AlAsSe (P21/m); r²SCAN+D3(BJ); hole effective mass (harmonic mean over directions) 0.796 mₑ; Hill-averaged shear modulus G_H 12.53 GPa; Hill Young's modulus E_H 31.44 GPa; VRH Poisson's ratio 0.254